Calculated properties

At the PBEsol level, BaCaWO3F4 in Cc shows a mean distance from Ba to its 10 nearest neighbours of 2.884 Å and a mean distance from Ca to its 10 nearest neighbours of 2.658 Å.